{"formula": "Ba₂ZnSn", "sg": "Fm3̄m", "xc": "HSE06", "formation energy per atom [eV per atom]": -0.5}